{"compound": "Ca3Rh8In", "space_group": "Cm", "system": "neutral calcium-site vacancy (VCa) (next to 3 Ca, 1 In and 12 Rh), 36-atom cell, from the pure elements", "method": "rev-vdW-DF2", "remark": "doubtful: it includes the strain energy of another functional's geometry", "E_form [eV]": 3.14}
{"compound": "baddeleyite-type TiO2", "space_group": "P2_1/c", "system": "iron-on-titanium substitution (FeTi), 1 in 16", "method": "r²SCAN+rVV10", "total spin magnetic moment of the cell [μ_B]": 4, "maximum local spin moment [μ_B]": 3.235}
{"compound": "Co2Ni2InSb(11-20) surface", "space_group": "P-6m2", "system": "4.2 Å film", "method": "SevenNet-0 (machine-learned potential)", "remark": "not the ground state", "surface energy γ [J m-2]": 0.78}
{"compound": "Ti5Ru8Al3", "space_group": "P2/m", "method": "r²SCAN+rVV10", "electronic density of states near the Fermi level (within about 0.4 eV) [states/eV per atom]": 0.411}